Formula & Symmetry & Method & Magnetic moment [μB/atom] \\
\hline
RhPS & Pmn2$_1$, orthorhombic & DFT-PBE & 0.00 \\